Calculated properties

crystal	space group	functional	electron phonon coupling lambda	three lowest branches share of lambda [%]	superconducting temperature [K]	superconducting temperature anisotropic [K]	Sommerfeld coefficient with phonon enhancement [mJ/(K² mol of formula units)]	states of both spins at Fermi level [per eV per atom]
Al8 Cu4 Y1	I4/mmm, No. 139	r2SCAN	0.25	14	0.00	0.00	9.4	0.25
Ba1 Pt1 Sn1	P2_13, No. 198	PBEsol + spin-orbit coupling	0.19	17	0.00	0.00	1.8	0.21